| compound | theory | remark | log10 of the forward rate constant in s⁻¹ (200 °C) | log10 of the forward rate constant in s⁻¹ (300 °C) | log10 of the forward rate constant in s⁻¹ (400 °C) | log10 of the backward rate constant in s⁻¹ (300 °C, per site at unit coverages) |
|---|---|---|---|---|---|---|
| the reaction RhCl2* → RhCl* + Cl* on Rh(211) | harmonic transition-state theory on rev-vdW-DF2 | this method missed its lab check on barriers | 11.0 | 11.3 | 11.5 | 8.2 |